Calculated properties

Pb2TiSnO6 (Amm2) was studied in PBE, where its lowest ω_opt(Γ) (< 0 if imaginary) equals 35.07 cm^-1 and its average high-frequency dielectric constant equals 6.256.
Within PBE, BaPbHf2O6 (barium lead hafnium oxide) (P4/mmm) is found to have a lowest ω_opt(Γ) (< 0 if imaginary) of -71.35 cm^-1.
Within r²SCAN, half-Heusler hafnium nickel tin (F-43m) is found to have a lowest ω_opt(Γ) (< 0 if imaginary) of 172.2 cm^-1.
Within PET-OMat-S (machine-learned potential), VGaCGe (P3m1) is found to have a lowest ω_opt(Γ) (< 0 if imaginary) of -70.06 cm^-1.
Mg2ZnO3 (magnesium zinc oxide) (P-6m2) (under uniaxial strain of +2.4% in the [1-100] direction) was studied in PBE, where its lowest ω_opt(Γ) (< 0 if imaginary) equals 101.2 cm^-1, its average high-frequency dielectric constant equals 3.553 and its long-wavelength index of refraction (isotropic average) equals 1.885.
CaMg7Ge4 (calcium magnesium germanide) (P-43m) was studied in PET-OMAD-S+D3(BJ) (machine-learned potential), where its lowest ω_opt(Γ) (< 0 if imaginary) equals 109.2 cm^-1.
Within PBEsol, hexagonal cadmium selenide (uniaxially strained by +3% along [0001], zero transverse strain) is found to have a lowest ω_opt(Γ) (< 0 if imaginary) of 33.84 cm^-1.
Mg2TlAlI8 (Cmmm) was studied in SevenNet-0 (machine-learned potential), where its lowest ω_opt(Γ) (< 0 if imaginary) equals -132.2 cm^-1.
Within PBEsol, GeSi3 (R3m) (-1% biaxial strain in the (0001) plane) is found to have a lowest ω_opt(Γ) (< 0 if imaginary) of 88.02 cm^-1.
Within PBEsol, Mg2SO (P4/mmm) (+0.5% biaxial strain in the (001) plane) is found to have a lowest ω_opt(Γ) (< 0 if imaginary) of -192.1 cm^-1 and an average high-frequency dielectric constant of 4.577.
A sheet of ScAsSe2Te was studied in PBEsol, where its lowest ω_opt(Γ) (< 0 if imaginary) equals 56.73 cm^-1.
Within PET-OMAD-S (machine-learned potential), hcp silver (ε_biax = -3.6% in the (0001) plane, all other strains zero) is found to have a lowest ω_opt(Γ) (< 0 if imaginary) of 75.08 cm^-1.
Y2AlGaO6 (R3) was studied in MACE-MPA-0 (machine-learned potential), where its lowest ω_opt(Γ) (< 0 if imaginary) equals 112.4 cm^-1.
Within SevenNet-l3i5 (machine-learned potential), CoNi2B3 (Amm2) is found to have a lowest ω_opt(Γ) (< 0 if imaginary) of 91.94 cm^-1.
Within PET-OMAD-S (machine-learned potential), SnGe (Pmma) is found to have a lowest ω_opt(Γ) (< 0 if imaginary) of 46.92 cm^-1.
Rb5CuSe3 (rubidium copper selenide) (P-62m) (+3% isotropic strain within the (11-20) plane) was studied in PET-OMat-S (machine-learned potential), where its lowest ω_opt(Γ) (< 0 if imaginary) equals 30.08 cm^-1.
Within PBE, Mg4N (magnesium nitride) (Pm-3m) is found to have a lowest ω_opt(Γ) (< 0 if imaginary) of 200.3 cm^-1.
Within PET-OMAD-S (machine-learned potential), Cd5Se4Te (Imm2) is found to have a lowest ω_opt(Γ) (< 0 if imaginary) of 29.93 cm^-1.
Al2In3P4Sb (P1) (in the unit cell of In3Al2As4Sb) was studied in PBEsol, where its lowest ω_opt(Γ) (< 0 if imaginary) equals 58.03 cm^-1.
the Fe-Ag compound FeAg (P4/mmm) (in the unit cell of FePt) was studied in EAM (force field), where its lowest ω_opt(Γ) (< 0 if imaginary) equals 194.8 cm^-1.
Within PET-OMAD-S (machine-learned potential), HfSrSb2Te2 (P4mm) is found to have a lowest ω_opt(Γ) (< 0 if imaginary) of 52.53 cm^-1.
Within r²SCAN, rock-salt SrTe (Fm-3m) (-0.8% biaxial strain in the (001) plane) is found to have a lowest ω_opt(Γ) (< 0 if imaginary) of 113.9 cm^-1.
Within PET-OMAD-S (machine-learned potential), Pb3Si3C2 (P3m1) is found to have a lowest ω_opt(Γ) (< 0 if imaginary) of -297.3 cm^-1.
VWC2 (P-6m2) was studied in PBE, where its lowest ω_opt(Γ) (< 0 if imaginary) equals 242.5 cm^-1.
Within PBE, MgZn3O4 (magnesium zinc oxide) (Amm2) (under uniaxial strain of -1% in the [010] direction) is found to have a lowest ω_opt(Γ) (< 0 if imaginary) of 61.04 cm^-1.
Within LDA, rock-salt SnSb (Fm-3m) (-1% uniaxial strain along [001]) is found to have a lowest ω_opt(Γ) (< 0 if imaginary) of 80.98 cm^-1.
Within SevenNet-0 (machine-learned potential), Ge3Hf3N8 (P-6) is found to have a lowest ω_opt(Γ) (< 0 if imaginary) of 65.69 cm^-1.
Within PET-OMAD-S (machine-learned potential), TiAl (titanium aluminide) (Cmmm) (in the unit cell of MoAl) is found to have a lowest ω_opt(Γ) (< 0 if imaginary) of 158.2 cm^-1.
Within Stillinger-Weber (force field), Zn4S3Te (Cm) is found to have a lowest ω_opt(Γ) (< 0 if imaginary) of 83.35 cm^-1.
PbZnSeTe (R3m) was studied in SevenNet-0 (machine-learned potential), where its lowest ω_opt(Γ) (< 0 if imaginary) equals 27.36 cm^-1.
InBAsSb (R3m) was studied in PET-MAD-S 1.6 (machine-learned potential), where its lowest ω_opt(Γ) (< 0 if imaginary) equals 62.62 cm^-1.
Within PET-OMat-S (machine-learned potential), Ag2AuI3 (silver gold iodide) (P-3m1) is found to have a lowest ω_opt(Γ) (< 0 if imaginary) of -38.66 cm^-1.